AuSbSe₂ in No. 156 by TPSS (remark: doubtful: it includes the strain energy of another functional's geometry) → formation energy 0.1 eV/atom
YAlO₃ in No. 12 by WC (remark: doubtful: it includes the strain energy of another functional's geometry) → formation energy -3.2 eV/atom; vs expt.: YAlO3 (perovskite, Pnma): formation enthalpy -3.7589 eV/atom (298 K)
MgSn₅O₆ in No. 8 by r2SCAN meta-GGA (remark: doubtful: it includes the strain energy of another functional's geometry) → formation energy -1.6 eV/atom
Pt₃Pd₂Ge₂Si₃ in No. 65 by DFT (PBEsol) → formation energy -0.3 eV/atom
PdAl₂ in No. 225 by TPSS → formation energy -0.5 eV/atom
PbSi₃C₂Ge₂ in No. 8 by LAK (remark: doubtful: it includes the strain energy of another functional's geometry) → formation energy 0.4 eV/atom
SnC₅Si₂ in No. 8 by DFT (PBEsol) (remark: doubtful: it includes the strain energy of another functional's geometry) → formation energy 0.6 eV/atom
Ta3PtSi4 in Pm by DFT (PBEsol) → formation energy -0.4 eV/atom